Computed values

Compound, Space group, Case, Functional, Remark, Result
Ti5PtZn2, I4/mmm, "(100) surface, 7.6 Å film", DFT-PBEsol, -, density of states within about 0.2 eV of the Fermi level 1.424 states/eV per atom
(11-20) trigonal RuNi surface, P3m1, 6.6 Å slab, DFT-PBEsol, -, density of states within about 0.2 eV of the Fermi level 1.773 states/eV per atom
tetragonal CaLa4Au5, P4/mmm, -, optB88-vdW, -, density of states within about 0.2 eV of the Fermi level 0.856 states/eV per atom
(100) tetragonal Fe8Pt surface, I4/mmm, 4.3 Å slab, HISS, -, density of states within about 0.2 eV of the Fermi level 0.324 states/eV per atom; spin polarisation near the Fermi level -2.58 %; largest spin moment on one atom 3.319 μB
TaRu3, -, "slab cut parallel to the (0001) plane, thickness ≈ 9 Å, Rh substituted for the outermost Ru", BLYP, -, density of states within about 0.2 eV of the Fermi level 1.012 states/eV per atom
VRuNiGa, I-4m2, "(100) surface, 7.6 Å film", DFT-HSE06, -, density of states within about 0.2 eV of the Fermi level 0.449 states/eV per atom
(100) tetragonal Ti5IrGa2 surface, I4/mmm, 9.0 Å slab, DFT-HSE06, -, density of states within about 0.2 eV of the Fermi level 0.661 states/eV per atom
NbMnAs, P-62m, "(10-10) surface, 16.7 Å film", DFT-r2SCAN, not the ground state, density of states within about 0.2 eV of the Fermi level 0.638 states/eV per atom; spin polarisation near the Fermi level -0.29 %; largest spin moment on one atom 4.173 μB
(100) tetragonal ZrCoSi surface, P4/nmm, 9.3 Å slab, DFT-PBEsol, -, density of states within about 0.2 eV of the Fermi level 0.707 states/eV per atom
RuFeRhGa, F-43m, "(110) surface, 4.2 Å film", DFT-r2SCAN, -, density of states within about 0.2 eV of the Fermi level 0.662 states/eV per atom; spin polarisation near the Fermi level -32.28 %; largest spin moment on one atom 3.335 μB
Zr6CuAs2, P-62m, -, DFT-r2SCAN, -, density of states within about 0.2 eV of the Fermi level 0.826 states/eV per atom
(10-10) trigonal BaLa2Se3 surface, P-3m1, 15.0 Å slab, DFT-HSE06, -, density of states within about 0.2 eV of the Fermi level 0.450 states/eV per atom
(100) tetragonal BaIrRhP2 surface, I-4m2, 3.9 Å slab, HISS, -, density of states within about 0.2 eV of the Fermi level 0.859 states/eV per atom
(001) tetragonal RhPt2 surface, I41/amd, 17.4 Å slab, HISS, -, density of states within about 0.2 eV of the Fermi level 1.154 states/eV per atom
(100) orthorhombic Ta2Ge surface, Pnma, 6.8 Å slab, DFT-PBEsol, -, density of states within about 0.2 eV of the Fermi level 0.703 states/eV per atom
Ca2AgIn, -, "(100) film, about 10 Å thick ({110} on the underlying cubic axes), with La for the outermost Ca", AM05, doubtful, density of states within about 0.2 eV of the Fermi level 0.741 states/eV per atom
Pd6Ag5Bi, Cmmm, "(010) surface, 6.2 Å film", optB88-vdW, doubtful, density of states within about 0.2 eV of the Fermi level 0.271 states/eV per atom
CoNi2Ga3, P4/mmm, -, r2SCAN+rVV10, -, density of states within about 0.2 eV of the Fermi level 0.477 states/eV per atom
(10-11) rhombohedral Ti2In2N surface, R-3m, 8.1 Å slab, r2SCAN+rVV10, -, density of states within about 0.2 eV of the Fermi level 0.589 states/eV per atom
(11-20) trigonal FeCo3Ni2 surface, P3m1, 4.9 Å slab, DFT-r2SCAN, -, density of states within about 0.2 eV of the Fermi level 0.764 states/eV per atom; spin polarisation near the Fermi level -57.17 %; largest spin moment on one atom 3.255 μB
(100) tetragonal AgCuSb surface, I4/mmm, 8.3 Å slab, DFT (LDA), -, density of states within about 0.2 eV of the Fermi level 0.401 states/eV per atom
(10-11) rhombohedral Ni3Sn2 surface, R-3m, 17.6 Å slab, DFT (LDA), -, density of states within about 0.2 eV of the Fermi level 0.684 states/eV per atom
NbRh5, -, "slab cut parallel to the (100) plane, thickness ≈ 8 Å, Mo substituted for the outermost Nb", DFT-PBEsol, -, density of states within about 0.2 eV of the Fermi level 1.361 states/eV per atom
(110) orthorhombic TaSi2C3 surface, Cmc21, 4.9 Å slab, DFT-HSE06, -, density of states within about 0.2 eV of the Fermi level 0.271 states/eV per atom